{"formula": "Pt4SnS10", "sg": "No. 12", "xc": "TM", "remark": "doubtful", "hole eff. mass (directional harmonic avg.) [m_0]": 1.164}
{"formula": "AgScSe2", "sg": "No. 164", "case": "+0.75% (10-10) biaxial strain", "xc": "DFT-r2SCAN", "hole eff. mass (directional harmonic avg.) [m_0]": 0.304, "total energy per atom referenced to zero strain [meV/atom]": 0.790, "mean in-plane stress σ∥ (positive = tensile) [GPa]": 0.837}
{"formula": "ordered In0.125Ga0.125Al0.75Sb", "sg": "No. 8", "xc": "DFT-PBEsol", "hole eff. mass (directional harmonic avg.) [m_0]": 0.149}
{"formula": "ordered In0.25Al0.75P0.75Sb0.25", "sg": "No. 25", "xc": "rSCAN", "remark": "doubtful", "hole eff. mass (directional harmonic avg.) [m_0]": 0.286}